DFT results

orthorhombic Sc₆NiRu₂ (Fmmm, #69) by r2SCAN → net magnetic moment μ 0.2 μB/atom
tetragonal CrPt₉Zn₂ (P4/mmm, #123) by r2SCAN → net magnetic moment μ 0.0 μB/atom
orthorhombic Ti₅Ir₆Al (Immm, #71) by r2SCAN → net magnetic moment μ 0.0 μB/atom
monoclinic Na₂BaHgF₈ (P2/m, #10) by r2SCAN → net magnetic moment μ 0.0 μB/atom
monoclinic Co₂In₃ (C2/m, #12) by r2SCAN → net magnetic moment μ 0.0 μB/atom
MoCrFe (Imma) by r2SCAN → net magnetic moment μ 0.0 μB/atom
monoclinic K₄Ti₄OI₁₂ (Cm, #8) by r2SCAN+U+rVV10 → net magnetic moment μ 0.0 μB/atom
tetragonal NaTl₂TiF₆ (I4/mmm, #139) by r2SCAN+U → net magnetic moment μ 0.1 μB/atom
orthorhombic ordered Ba₀.₅Sr₀.₅NpO₃ (Cmmm, #65) by r2SCAN → net magnetic moment μ 0.0 μB/atom
rhombohedral K₄La₃PuS₈ (R3̄m, #166) by r2SCAN+rVV10 → net magnetic moment μ 0.3 μB/atom
orthorhombic Gd₇YO₁₂ (I2₁2₁2₁, #24) by r2SCAN → net magnetic moment μ 0.3 μB/atom
rhombohedral Y₇PdBr₁₂ (R3̄, #148) by r2SCAN+rVV10 → net magnetic moment μ 0.0 μB/atom
hexagonal Ta₂CuZn₃ (P6₃/mmc, #194) by r2SCAN → net magnetic moment μ 0.1 μB/atom
orthorhombic Hf₆CoRh₅ (Cmmm, #65) by r2SCAN → net magnetic moment μ 0.0 μB/atom
antiperovskite Mn₃PtN by r2SCAN → net magnetic moment μ 0.0 μB/atom
rhombohedral Ra₃Mn₂IrO₉ (R3̄m, #166) by r2SCAN+U → net magnetic moment μ 0.3 μB/atom
Mg4PuN5 (I4/m) by r2SCAN → net magnetic moment μ 0.0 μB/atom
tetragonal Ti₂Co₃Zn (P4/mmm, #123) by r2SCAN → net magnetic moment μ 0.0 μB/atom
orthorhombic YCoIn₄ (Cmcm, #63) by r2SCAN → net magnetic moment μ 0.0 μB/atom
Ta4MoSe9S (R3m) by r2SCAN+rVV10 → net magnetic moment μ 0.2 μB/atom
monoclinic La₂MnVS₆ (P2₁/c, #14) by r2SCAN → net magnetic moment μ 0.6 μB/atom
monoclinic Fe₂Ni₆Ga (C2/m, #12) by r2SCAN → net magnetic moment μ 1.1 μB/atom
monoclinic Rb₂CeNpS₄ (P2/m, #10) by r2SCAN+rVV10 → net magnetic moment μ 0.0 μB/atom
cubic TiTaNb₂ (F4̄3m, #216) by r2SCAN → net magnetic moment μ 0.3 μB/atom